| compound | symmetry | functional | result |
|---|---|---|---|
| KRuCl₆ | R-3, no. 148 | r2SCAN+rVV10 | Neel temperature 99 K; mean field temperature 139 K; Curie Weiss temperature -149 K; magnon bandwidth 24 meV; fastest magnon speed 14 km/s; slowest magnon speed 9.6 km/s |
| Y₂Ir₃AuGa₄ | P-4m2, no. 115 | DFT (r2SCAN) | electrons per atom (filled shells, Ga 4s) 1.1; band centre from the Fermi level (filled shells, Ga 4s) -7.28 eV; electrons per atom (filled shells, Ga 4p) 2.2; band centre from the Fermi level (filled shells, Ga 4p) -3.73 eV |